Task: estimate the HSE06 result for Ti at the Hf position paired with C at the O position in monoclinic HfO2 (charge -1, spin 1/2, on the O site with 4 Hf at a mean 2.20 Å, about C1 symmetry, nucleus: Ti with 6 O at 1.93 to 2.36 Å and 1 C at 1.98 Å, part of the defect, 1.98 Å from the atom with the most spin) (remark: transition-metal guests' couplings missed their lab check; this charge is never the stable one; the orbital term is left out, and may be large).
Answer: axial ⁴⁷Ti hyperfine coupling b (A∥ = a + 2b) -0.63 MHz

Q: What does r2SCAN+rVV10 give for the reaction Si-O-H* + ZrCl4 → Si-O-ZrCl3* + HCl (next cycle's ligand exchange; following O-H* + SiCl4 → O-SiCl3* + HCl and then O-SiCl3* + H2O → O-SiCl2(OH)* + HCl and then O-SiCl2(OH)* + H2O → O-SiCl(OH)2* + HCl and then O-SiCl(OH)2* + H2O → O-Si(OH)3* + HCl; the grafted Si is bonded to one O of the surface) on (101)-oriented alpha-cristobalite SiO2 with a silanol number of 4.9 OH/nm2 (all single silanols) (simulation cell of area 1.63 nm²)?
A: The highest occupied level of the slab (after the step, with any gaseous product gone, relative to vacuum) is -7.97 eV, the lowest unoccupied level of the slab (after the step, with any gaseous product gone, relative to vacuum) is -3.16 eV and the change in the cell's outward dipole (after the step, with any gaseous product gone, from the surface before the step) is -0.51 e Å.

Task: estimate the PBEsol result for the band of the rock of CH3 bonded to C (mixed with the skeletal bend at Mo bonded to three N and Si; skeletal bend at C bonded to three C and N; the 4th highest in wavenumber of 5 such; one mode per cell) at the reacting site after the step Si-H* + Mo(NtBu)2(NMe2)2 → Si-Mo(NtBu)2(NMe2)* + HNMe2 on Si(100)-(2×1), with one H on each dimer atom (1.2 nm² cell) (remark: not checked against measurements; the product may have lower forms).
Answer: infrared intensity (per cell, field normal to the surface) 0.1 km/mol